We ran PBEsol on TiPtNiZn [I-4m2] and found that its volume per atom is 13.3 Å^3/atom.
We ran PBEsol on Sn3PbO8 [Pm] (+2% biaxial strain in the (001) plane) and found that its volume per atom is 12.2 Å^3/atom.
We ran LAK on Rb2GeBr2I2 [I4/mmm] (+1% biaxial strain in the (001) plane) and found that its volume per atom is 40.9 Å^3/atom.
When GaAl2N3 [Amm2] is calculated with HSE06, the volume per atom is 10.2 Å^3/atom.